DFT (r2SCAN) run on AgPd3AuSn in P1 (remark: doubtful) finished: E_mix (ref. Ag4AuSn and Pd4AuSn, both C2) = -32.33 meV atom⁻¹